DFT results

When Fe3PbSi2 (P-6m2) is calculated with r2SCAN meta-GGA, the crystallographic density Dx is 7.513 g/cc, the mean nearest-neighbour (NN) spacing is 2.476 Å, the a is 5.025 Å, the c lattice constant is 4.355 Å and the ⟨d⟩ from the Si site to its 6 NNs is 2.543 Å.